AlTlNi₆N₂ (P4/mmm, tetragonal) / PBEsol / formation enthalpy -0.2 eV per atom
BaN2 (C2/c), (010) surface, 8.7 Å film / optB88-vdW / E_surf 0.9 J m⁻²
ordered Hf₀.₅Ti₀.₅MoC₂(010) surface (C2/m, monoclinic), t_film = 7.8 Å / r2SCAN / work function φ 3.8 eV
Co, (001) film, about 10 Å thick, with Pt for the outermost Co / rVV10 (remark: doubtful) / density of states within about 0.2 eV of the Fermi energy 1.241 states/eV per atom / spin polarisation near the Fermi level -56.60 % / largest local magnetic moment (spin contribution) 1.660 μ_B